{"formula": "Y15Bi4Mg5AsSe15", "sg": "R-3m", "xc": "r²SCAN+rVV10, from the optical spectrum", "free-carrier plasma energy [eV]": 3.19}
{"formula": "silver zinc selenide AgZnSe2", "sg": "P-4m2", "xc": "r²SCAN, from the optical spectrum", "free-carrier plasma energy [eV]": 2.49}
{"formula": "ZnAl2", "sg": "P4/nmm", "xc": "r²SCAN+rVV10, from the optical spectrum", "free-carrier plasma energy [eV]": 11.14}
{"formula": "magnesium titanium nitride MgTi3N4", "sg": "Pm-3m", "case": "wavelength: 633, thickness: 10", "xc": "PBEsol, from the optical spectrum", "free-carrier plasma energy [eV]": 5.69}